Q: What does Boltzmann equation in the hybrid HSE06 give for LiYF4 [I41/a] (temperature: 100)?
A: The mean lattice thermal conductivity at 100 K by the Boltzmann equation in HSE06 is 28.23 W/(m K), the lattice thermal conductivity in its worst direction at 100 K by the Boltzmann equation in HSE06 is 26.23 W/(m K), the ratio of the best direction's lattice thermal conductivity to the worst's at 100 K by the Boltzmann equation in HSE06 is 1.23, the mean width of the phonons, as a share of their frequency, at 100 K by the Boltzmann equation in HSE06 is 0.40 % and the share of the lattice thermal conductivity that is tunnelling between modes at 100 K by the Boltzmann equation in HSE06 is 0.41 %.